Calculated properties

According to CCSD(T)//ωB97X-D3(BJ), the I-loss channel forming GaClI⁻ in DEA to gaseous GaClI2 (remark: not checked against measurements) has a thermochemical threshold energy at 0 K of -0.32 eV.

At the PBE0-D3(BJ)//ωB97X-D3(BJ) level, electron-impact ion-pair formation from gas-phase In(CF3) giving In⁺ + CF3⁻ (remark: not checked against measurements) shows a thermochemical threshold energy at 0 K of 6.62 eV.

At the r²SCAN-D4//ωB97X-D3(BJ) level, the I-loss channel forming SiI3⁻ in DEA to gaseous SiI4 (remark: not checked against measurements) shows a thermochemical threshold energy at 0 K of -0.39 eV.

According to PBE0-D3(BJ)//ωB97X-D3(BJ), the gas-phase dissociative electron attachment e⁻ + IrMe(CO) → IrMe⁻ + CO (remark: not checked against measurements) has a thermochemical threshold energy at 0 K of 1.36 eV.

At the ωB97M-V//ωB97X-D3(BJ) level, the gas-phase dissociative electron attachment e⁻ + AsH2I → AsH2 + I⁻ (remark: not checked against measurements) shows a thermochemical threshold energy at 0 K of -0.97 eV.

According to PBE0-D3(BJ)//ωB97X-D3(BJ), the gas-phase dissociative electron attachment e⁻ + WH2Cl4 → WHCl4⁻ + H (remark: not checked against measurements) has a thermochemical threshold energy at 0 K of -1.10 eV.

According to B2GP-PLYP-D3(BJ)//ωB97X-D3(BJ), the gas-phase dissociative electron attachment e⁻ + ZrCl4(NHMe2) → ZrCl3(NHMe2) + Cl⁻ (remark: not checked against measurements) has a thermochemical threshold energy at 0 K of 1.28 eV.

At the PBE0-D3(BJ)//ωB97X-D3(BJ) level, the production of SH⁻ plus P(SH)2 by dissociative attachment of a free electron to vapor-phase P(SH)3 (remark: not checked against measurements) shows a thermochemical threshold energy at 0 K of 0.38 eV.

According to CCSD(T)//ωB97X-D3(BJ), the gas-phase dissociative electron attachment e⁻ + i-C4H10 → iPr⁻ + CH3 (parent molecule: isobutane) (remark: not checked against measurements) has a thermochemical threshold energy at 0 K of 3.93 eV.

At the PBE0-D3(BJ)//ωB97X-D3(BJ) level, the gas-phase dissociative electron attachment e⁻ + ZnCl(OPh) → Zn(OPh)⁻ + Cl (remark: not checked against measurements) shows a thermochemical threshold energy at 0 K of 2.15 eV.

According to ωB97M-V//ωB97X-D3(BJ), electron-impact ion-pair formation from gas-phase SnH2I giving SnHI⁺ and H⁻ (remark: not checked against measurements) has a thermochemical threshold energy at 0 K of 9.57 eV.

At the ωB97M-V//ωB97X-D3(BJ) level, the gas-phase dissociative electron attachment e⁻ + WPhCl5 → WCl5 + Ph⁻ (remark: not checked against measurements; far from the other functionals) shows a thermochemical threshold energy at 0 K of 0.14 eV.

According to B2GP-PLYP-D3(BJ)//ωB97X-D3(BJ), the gas-phase dissociative electron attachment e⁻ + HiPr-amd → CH3CHNHC(CH3)NCH(CH3)2⁻ + CH3 (parent molecule: N,N'-diisopropylacetamidine) (remark: not checked against measurements) has a thermochemical threshold energy at 0 K of 3.25 eV.

According to ωB97M-V//ωB97X-D3(BJ), electron-impact ion-pair formation from gas-phase ScH2 giving ScH⁺ and H⁻ (remark: not checked against measurements) has a thermochemical threshold energy at 0 K of 8.19 eV.

According to PBE0-D3(BJ)//ωB97X-D3(BJ), the gas-phase ion-pair formation e⁻ + Ta(NtBu)F3 → Ta(NtBu)F2⁺ + F⁻ + e⁻ (remark: not checked against measurements) has a thermochemical threshold energy at 0 K of 10.96 eV.

According to ωB97M-V//ωB97X-D3(BJ), the electron-induced heterolysis C2HF → CF⁺ + CH⁻ in the gas phase (parent molecule: fluoroacetylene) (remark: not checked against measurements) has a thermochemical threshold energy at 0 K of 15.32 eV.

At the r²SCAN-D4//ωB97X-D3(BJ) level, the gas-phase ion-pair formation e⁻ + BBr3(py) → BBr3⁻ + pyridine⁺ + e⁻ (py: pyridine) (remark: not checked against measurements) shows a thermochemical threshold energy at 0 K of 8.98 eV.

At the B2GP-PLYP-D3(BJ)//ωB97X-D3(BJ) level, the gas-phase dissociative electron attachment e⁻ + WO2(OEt)2 → WO2(OEt)⁻ + OEt (remark: not checked against measurements; a structure keeps a stray imaginary mode) shows a thermochemical threshold energy at 0 K of 2.79 eV.

At the r²SCAN-D4//ωB97X-D3(BJ) level, the gas-phase dissociative electron attachment e⁻ + SnCl3(NHMe) → SnCl2(NHMe)⁻ + Cl (remark: not checked against measurements) shows a thermochemical threshold energy at 0 K of 0.24 eV.

At the ωB97M-V//ωB97X-D3(BJ) level, the gas-phase dissociative electron attachment e⁻ + BMe(PH3) → B(PH3)⁻ + CH3 (remark: not checked against measurements; a ground state's spin is unsure) shows a thermochemical threshold energy at 0 K of 2.96 eV.

At the r²SCAN-D4//ωB97X-D3(BJ) level, dissociative electron ionisation of an isolated Be(OH)2 molecule into Be(OH)⁺, neutral OH and 2 outgoing electrons (remark: not checked against measurements) shows a thermochemical threshold energy at 0 K of 13.99 eV.

At the CCSD(T)//ωB97X-D3(BJ) level, the gas-phase dissociative electron attachment e⁻ + GeMe3Br → GeMe2Br + CH3⁻ (remark: not checked against measurements) shows a thermochemical threshold energy at 0 K of 3.39 eV.

According to ωB97M-V//ωB97X-D3(BJ), dissociative electron attachment to gas-phase CF4 yielding F⁻ and CF3 (remark: not checked against measurements) has a thermochemical threshold energy at 0 K of 2.26 eV.

According to ωB97M-V//ωB97X-D3(BJ), H⁺ fragment ion production via e⁻ + BH2(NH3) → BH(NH3) + H⁺ + 2e⁻ in the gas phase (remark: not checked against measurements; a ground state's spin is unsure) has a thermochemical threshold energy at 0 K of 17.54 eV.

According to ωB97M-V//ωB97X-D3(BJ), the gas-phase dissociative ionization e⁻ + In(CH2Ph)Cl2 → InCl2 + CH2Ph⁺ + 2 e⁻ (remark: not checked against measurements) has a thermochemical threshold energy at 0 K of 9.34 eV.

At the B2GP-PLYP-D3(BJ)//ωB97X-D3(BJ) level, electron ionization of gaseous OAc with neutral loss of CO2 to leave CH3⁺ and 2 free electrons (parent molecule: the neutral radical of the acetato ligand) (remark: not checked against measurements) shows a thermochemical threshold energy at 0 K of 9.07 eV.

At the PBE0-D3(BJ)//ωB97X-D3(BJ) level, dissociative electron ionisation of an isolated CHF2CF2CH2F molecule into CHF2CF2⁺, neutral CH2F and 2 outgoing electrons (parent molecule: 1,1,2,2,3-pentafluoropropane) shows a thermochemical threshold energy at 0 K of 12.77 eV.

At the B2GP-PLYP-D3(BJ)//ωB97X-D3(BJ) level, dissociative electron attachment to gas-phase GeH3(SH) yielding H⁻ and GeH2(SH) (remark: not checked against measurements) shows a thermochemical threshold energy at 0 K of 2.86 eV.

According to r²SCAN-D4//ωB97X-D3(BJ), the gas-phase dissociative electron attachment e⁻ + BHI2 → BI2 + H⁻ (remark: not checked against measurements) has a thermochemical threshold energy at 0 K of 3.39 eV.

According to B2GP-PLYP-D3(BJ)//ωB97X-D3(BJ), electron-impact polar dissociation of IrH gas to H⁻ + Ir⁺ (remark: not checked against measurements; includes a large, rough spin-orbit shift; a ground state's spin is unsure) has a thermochemical threshold energy at 0 K of 11.25 eV.

At the PBE0-D3(BJ)//ωB97X-D3(BJ) level, the gas-phase ion-pair formation e⁻ + ZrCpH → ZrH⁺ + Cp⁻ + e⁻ (remark: not checked against measurements) shows a thermochemical threshold energy at 0 K of 9.55 eV.

At the CCSD(T)//ωB97X-D3(BJ) level, electron ionization of gaseous LuS with loss of a neutral sulfur atom to leave Lu⁺ + 2e⁻ (remark: not checked against measurements) shows a thermochemical threshold energy at 0 K of 10.25 eV.